Calculated properties

A Mg-on-Sn substitution in ordered Ru2ZnSn0.5Ge0.5 (P4/mmm) (substitution level 1/4) was studied in r2SCAN, where its ΔE_sub equals 0.59 eV.

Within PBEsol, a Mg-on-Na substitution in juangodoyite Na2CuC2O6 (substitution level 1/8) is found to have a ΔE_sub of -1.20 eV.

Sn substituting for Sb (site 3 of 4) in In5Al2Sb7 (Imm2) (1 in 14) was studied in r2SCAN, where its ΔE_sub equals 0.95 eV.

As substituting for O (site 3 of 3) in InMoO4F (C2/m) (1 in 16) was studied in LDA (remark: doubtful: it includes the strain energy of another functional's geometry), where its ΔE_sub equals 5.35 eV.